TASK on r²SCAN+rVV10 geometries gives a short-circuited Mo(110)/Hf0.5Zr0.5O2(001)/Mo(110) capacitor with a polar Pca2_1 film (8 cation planes thick, ordered alloy, bcc Mo strained to fit the film, abrupt single-domain model, polarization counted from cubic fluorite, with Ti in place of all the outermost cations at its top interface, polarized toward the top interface) (remark: the same calculation in HSE06 missed its lab check) an electron barrier height for polarization directed away from the interface of 2.10 eV, a Φ_n (P pointing toward the interface) of 2.41 eV, a hole barrier height for polarization directed away from the interface of 3.26 eV and an E_F − E_V at the interface that the polarisation points towards of 2.94 eV.
r²SCAN (VASP) predicts that B substituting for Ge at an intrinsic stacking fault (ISF) on (111) in Ge (Fd-3m, no. 227) (0 charge state, its own carrier present, heavy-doping regime) has a net atomic charge of B from Bader analysis, site nearest the fault plane of -0.3 e, a minimum B–Ge separation for the site nearest the fault plane of 2.155 angstrom, a distance of the B atom from its nominal position when occupying the site nearest the fault plane of 0.00 angstrom, a Q_Bader(B), far from the fault of -0.3 e, a minimum B–Ge distance far from the fault plane of 2.149 angstrom and a distance of the B atom from its ideal site in the bulk-like region far from the fault of 0.00 angstrom.
HSE06 on r²SCAN geometries predicts that an O atom (neighbours Zn at 1.93 Å (which has 4 O), Zn at 1.95 Å (4 O), In at 2.14 Å (6 O), Ga at 2.16 Å (5 O); 3.12 Å from the defect) at an O vacancy (charge 0; the missing O was bonded to 1 Ga and 2 Zn; nearest metals Ga at 1.6 Å, Zn at 1.6 Å, Zn at 2.8 Å, Zn at 3.0 Å and Zn at 3.3 Å) in In-Ga-Zn oxide (amorphous, 2:1:1 metal atomic ratio) (remark: such values missed their lab check; a learned potential made the glass) has a ¹⁷O quadrupolar coupling constant C_Q of 1.91 MHz and an EFG asymmetry parameter η of 0.84.
r2SCAN gives tetragonal (P42/nmc) ZrO2 with La on 6.25% of the cation sites, Al on 6.25% of the cation sites and compensating vacancies on 3.12% of the O sites (stress-free, one quasi-random Zr28La2Al2O62 cell) (remark: the same calculation in r2SCAN+rVV10 missed its lab check; the tetragonal cell is distorted, and is tetragonal only on average) a direction-averaged clamped-strain static permittivity of 28.6, a minimum principal static dielectric constant (clamped, constant strain) of 24.5, an intermediate principal value of the clamped static dielectric tensor of 30.1 and an ε_max^S (static, largest principal value) of 31.1.
r²SCAN with HSE06 band edges + a hydrogenic model with r²SCAN's band mass predicts that a H interstitial defect in tetragonal BaTiO3 (growth conditions chosen to minimise the dopant's formation energy, H chemical potential -0.71 eV referenced to the element) (remark: the perfect host is probably unstable at 0 K; a lower state may be missing; not checked against measurements) has a defect formation energy of the 0 charge state for E_F at the valence band edge of 1.90 eV.
r²SCAN + Boltzmann transport with a constant mean free path gives LaNi2Si (R-3m, no. 166) (r2SCAN-optimized geometry) (remark: not checked against measurements) a three-axis average of the transverse orbital MR at a field-mean free path product of 100 T nm of 1.0 %, a three-axis average of the transverse orbital MR at a field-mean free path product of 1000 T nm of 24 %, an orbital LMR at B × MFP = 100 T nm (mean of three axes) of 0.52 % and an orbital LMR at B × MFP = 1000 T nm (mean of three axes) of 14 %.
DD-r²SCAN predicts that a Cl substitutional on O neighboring a Li substitutional on Ga in monoclinic Ga2O3 (global-minimum configuration found for each charge state) (remark: not checked against measurements) has a defect relaxation volume for q = 0 of 9.1 Å3.
RPBE-D3//r²SCAN+rVV10 gives Ta(NMe2)5 adsorbed on bare α-Al2O3(0001) (adsorbed as the whole molecule, 0.73 per square nanometre) (remark: not checked against measurements; partly dissociated, with a bond stretched by over 18%; at best metastable, as a reacted form is lower in r2SCAN+rVV10) an energy of adsorption, negative when adsorption is favorable of -2.51 eV.
rev-vdW-DF2 gives an ordered monolayer of the thiol C12H26S (R-SH → RS* + ½ H2, R = dodecyl) on clean Mo(110) (packing density 4.09 molecules/nm², 2 per supercell) (remark: this kind of calculation missed its lab check) a height of the monolayer's topmost atom above that of the uncoated surface, excluding hydrogen atoms of 13.2 angstrom.
optB88-vdW//rev-vdW-DF2 predicts that AlH(CH3)2Cl(a) + Cu(a) → Al(CH3)2Cl(a) + CuH(a) on θ-CuAl2(001) (Al-terminated) (remark: this method puts whole depositions too far uphill; an adsorbate has partly split; the surface itself rearranges) has a ΔE_rxn (species adsorbed separately) of 0.02 eV.
r²SCAN+rVV10 gives polar orthorhombic (Pca21) HfO2 with Si on 6.25% of the cation sites (clamped to the polar phase's (001) plane at 0% biaxial strain, in its own lowest orientation, one quasi-random Hf30Si2O64 cell) a Q_Bader(Si), mean of 3.30 e, a Q_Bader(Hf), mean of 2.73 e and a Q_Bader(O), mean of -1.38 e.
LC-ωPBE-D3(BJ)/SMD//B3LYP-D4 predicts that the breaking of the Si-O bond in a cluster model of SiO2, Si(OSiH3)2(OH)-OH, on reaction with H3PO4 in the aqueous phase (with 3 extra explicit water molecules and 1 M etchant, via an associative route) (remark: this method missed its lab check; the change with temperature is unreliable) has a decadic logarithm of the Eyring–Polanyi rate per bond in s⁻¹ at 80 °C with etchant at 1 mol dm⁻³ of 2.0 and a decadic logarithm of the Eyring–Polanyi rate per bond in s⁻¹ at 160 °C with etchant at 1 mol dm⁻³ of 2.0.
PBEsol (partly with r²SCAN force constants) + T-matrix and Boltzmann transport gives a C substitutional on Al in zinc-blende AlAs (charge state -1, free-carrier scattering neglected, defect concentration 1 × 10²⁰ cm⁻³) (remark: the same calculation in r2SCAN missed its lab check on dopants that give free carriers; from a small supercell, whose images affect the defect strongly) a mode-averaged phonon scattering rate at 0.5 THz due solely to defect-induced mass disorder of 0.00078 ns⁻¹, a mode-averaged phonon scattering rate at 1 THz due solely to defect-induced mass disorder of 0.014 ns⁻¹, a mode-averaged phonon scattering rate at 1.5 THz due solely to defect-induced mass disorder of 0.088 ns⁻¹, a mode-averaged phonon scattering rate at 2 THz due solely to defect-induced mass disorder of 0.47 ns⁻¹, a mode-averaged phonon scattering rate at 3 THz due solely to defect-induced mass disorder of 3.9 ns⁻¹ and a mode-averaged phonon scattering rate at 4 THz due solely to defect-induced mass disorder of 4.8 ns⁻¹.
LAK on r²SCAN geometries gives zinc-blende SiC (3C, F-43m) with 3.12% Te substitution on the Si sublattice (1.5×10²¹ dopants/cm³) (periodic doping, neutral charge state, lattice vectors held at pristine r2SCAN values, -43m symmetry at the dopant, SOC off) (remark: not checked against measurements; another form is close in energy, and other methods may prefer it) a mean energy of the Te s level in the conduction band (above the valence band edge) of 3.77 eV, a bottom of the Te s level in the conduction band (above the valence band edge) of 3.64 eV, a top of the Te s level in the conduction band (above the valence band edge) of 3.88 eV, a filling of the Te s level in the conduction band of 0.0 % and a share on Te of the Te s level in the conduction band of 28 %.
r2SCAN predicts that a C substitutional on Si neighboring a Hf substitutional on Si in β-Si3N4 (-1 charge state, slightly distorted from Cs to C1 symmetry) has a smallest bond length r(C–N) at the defect centre of 1.379 angstrom and a net integrated spin magnetization of 1 Bohr magnetons.
TASK on r²SCAN geometries gives monoclinic β-Ga2O3 (C2/m) with 1.67% of the Ga atoms replaced by Ge (6.3×10²⁰ cm⁻³) (neutral dopant in a periodic supercell, site coordinated by 4 O, undoped r2SCAN lattice parameters, C_s site symmetry, without SOC) (remark: not checked against measurements; another form is close in energy, and other methods may prefer it) a rigid-band E_F − E_CBM of the pure host at equal electron concentration of 0.773 eV and a Fermi-level DOS of the undoped crystal in the rigid-band approximation (RBA) at the same electron density n of 1.4e+21 per eV per cm³.
r²SCAN with semicore states gives a Zn atom (bonded to 4 O at 1.92 to 2.19 Å) in amorphous InGaZnO4 of low density (5.53 g/cm³) (defect-free, quenched sample 8) (remark: such values missed their lab check; a learned potential made the glass) a C_Q(⁶⁷Zn) of 48.2 MHz.
transition-state theory with Eckart tunneling on PBE0-D3(BJ)//ωB97X-D3(BJ) predicts that the gas-phase protolysis Ru(CH3)Cp(CO)2 + N2H4 → Ru(NH2NH)Cp(CO)2 + CH4 (remark: the same calculation in ωB97M-V missed its lab check on rates) has a base-10 logarithm of the limiting high-pressure rate constant k_∞ in cm³ molecule⁻¹ s⁻¹ at 100 °C of -36.8, a base-10 logarithm of the limiting high-pressure rate constant k_∞ in cm³ molecule⁻¹ s⁻¹ at 200 °C of -32.3, a base-10 logarithm of the limiting high-pressure rate constant k_∞ in cm³ molecule⁻¹ s⁻¹ at 300 °C of -29.2 and a base-10 logarithm of the limiting high-pressure rate constant k_∞ in cm³ molecule⁻¹ s⁻¹ at 400 °C of -27.0.
ωB97X-D3(BJ) gives the reactant complex (RC) for the abstraction Zn(C2H5)2(g) + H(g) → Zn(C2H4)(C2H5)(g) + H2(g) (doublet spin state) a C-H internuclear distance for the bond broken in going from reactants to products of 1.10 angstrom, a C-H MBO (bond broken on reaction) of 0.96, an interatomic distance for the H-H bond made in the reaction of 3.02 angstrom and a H–H Mayer bond order (bond formed in the reaction) of 0.00.
rev-vdW-DF2 predicts that the elementary step cyclo-C5* → CCCCC* on the Ir(211) surface (ring-C5: a ring of bare carbon atoms) (remark: this method missed its lab check) has an activation energy from the adsorbed reactant of 0.64 eV.
r²SCAN+rVV10 predicts that the reaction O-[C3H9Si]* + Ru(EtCp)2 → O-Ru(EtCp)* + [C3H9Si]EtCp (Ru(EtCp)2 = bis(ethylcyclopentadienyl)ruthenium) at a full inhibitor layer of (dimethylamino)trimethylsilane (bound by SiMe3(NMe2) + H* → SiC3H9* + C2H7N; 2.5 per nm²), less one molecule per cell, on a-HfO2 with an OH site density of 6.7 sites/nm² (1.19 nm² supercell) (remark: not checked against measurements; a higher saddle may lie on the way; an unconfirmed saddle; one patch of a glass that a learned potential made) has an energy of the transition state with respect to the separated reactants of 3.40 eV and an E_TS − E_IS, with the adsorbed state as initial state (IS) of 4.45 eV.
optB88-vdW//r²SCAN+rVV10 predicts that tricarbonyl(2,3-dimethylbutadiene)ruthenium adsorbed on a full inhibitor layer of trimethoxy(propyl)silane (bound by Si(nPr)(OMe)3 → SiC6H15O3* + ½ H2; 1.9 per nm²) on clean Ru(0001) (1.57 nm² supercell) (remark: not checked against measurements) has an adsorption energy of the intact molecule, negative when bound of -0.67 eV.
HISS gives the V_O-2H complex in a-InGaZnO with In:Ga:Zn = 2:1:2 (site-averaged) (remark: a learned potential made the glass; not checked against measurements; a larger cell would probably lower r2SCAN's barrier at some sites) a lowest single-hop activation energy E_a for hydroxyl formation by one of two metal-bound H, the other staying on a metal (charge 0) of 1.45 eV and a min. single-hop barrier (2 metal-bound H → H2, charge 0) of 1.82 eV.
ωB97M(2) with measured sublimation enthalpies and rev-vdW-DF2's formation energy of the solid gives the reaction Ru(EtCp)2(g) + SiH3N(CH3)2(g) → RuSi(s) + 2 cyclo[C(CHCH3)CHCHCHCH](g) + CH3NCH2(g) + 3 H2(g) (remark: the same calculation in ωB97M-V missed its lab check) a reaction enthalpy ΔH at T = 298 K of 3.28 eV.
scalar-relativistic r²SCAN gives a pair of neutral Mo and La atoms in vacuum (lowest-energy electronic solution found) an energy of the HOMO with the atoms 1.4 Å apart of -4.12 eV, an energy of the HOMO with the atoms 1.5 Å apart of -3.42 eV, an energy of the HOMO with the atoms 1.6 Å apart of -2.93 eV, an energy of the HOMO with the atoms 1.8 Å apart of -2.36 eV, an energy of the HOMO with the atoms 2 Å apart of -3.10 eV and an energy of the HOMO with the atoms 2.2 Å apart of -3.33 eV.
HISS predicts that Si dangling bond (Ge, O, Si back bonds) near the interface in HfO2/SiO2/Si0.5Ge0.5(001) strained to match Si (0.7 Å into the Si0.5Ge0.5 from interface 1, the upper (001) face of Si0.5Ge0.5 against SiO2, total charge 0, reaction: Si• + HF → Si-F + H) (remark: one path at one site in one model; the released atom ends up bonded, not free; an end point may not be fully relaxed; not checked against measurements) has an E_a,fwd of 1.22 eV, a barrier height for the reverse reaction of 1.90 eV and a reaction energy (negative = exothermic) of -0.68 eV.
r²SCAN-D4//ωB97X-D3(BJ) gives the gas-phase dissociation MnMe2 → MnMe + CH3 (remark: not checked against measurements; a ground state's spin is unsure) a 0 K bond dissociation energy of 2.56 eV.
rev-vdW-DF2//r²SCAN+rVV10 gives the reaction O-H* + Ru(EtCp)(NC4H4) → O-Ru(EtCp)* + pyrrole (Ru(EtCp)(NC4H4) = (ethylcyclopentadienyl)(pyrrolyl)ruthenium) on a-SiO2 with an OH site density of 4.1 sites/nm² (1.45 nm² supercell) (remark: r2SCAN+rVV10 missed its lab check on barriers; a lower path may exist; one patch of a glass that a learned potential made; the slab has a lower form) an E_TS − E_IS, with the adsorbed state as initial state (IS) of 1.03 eV and an energy of the transition state with respect to the separated reactants of -0.41 eV.
binary-encounter-Bethe (BEB) theory on Hartree-Fock orbitals with an ωB97M-V threshold gives gaseous CF3 (name: trifluoromethyl radical) (remark: not checked against measurements) an electron energy E_max at peak ionization cross section of 125 eV.
r²SCAN with semicore states gives a Ga atom (bonded to 4 O at 1.82 to 1.90 Å) in In-Ga-Zn oxide (amorphous, 5:1:3 metal atomic ratio) (undefected host, quenched structure no. 2) (remark: such values missed their lab check; a learned potential made the glass) a ⁷¹Ga quadrupolar coupling constant C_Q of 18.5 MHz.
binary-encounter-Bethe (BEB) theory on Hartree-Fock orbitals with an ωB97M-V threshold gives gaseous CrF3 (name: chromium trifluoride) (remark: not checked against measurements; Hartree-Fock's electronic state may differ from DFT's) a σ_ion (total, electron impact, 12 eV) of 0.00494 Å², a σ_ion (total, electron impact, 15 eV) of 0.0605 Å², a σ_ion (total, electron impact, 20 eV) of 0.483 Å², a σ_ion (total, electron impact, 30 eV) of 2.17 Å², a σ_ion (total, electron impact, 50 eV) of 4.07 Å² and a σ_ion (total, electron impact, 70 eV) of 4.96 Å².
r²SCAN+rVV10 predicts that HfCp(NMe2)3 adsorbed on Si(100)-(2×1), with one OH and one H on each dimer, and every OH on the same side of the row (adsorbed as the whole molecule, 0.85 per square nanometre) has a net atoms-in-molecules (Bader) charge on the adsorbate of 0.10 e and a vacuum energy level shift on adsorption of -0.78 eV.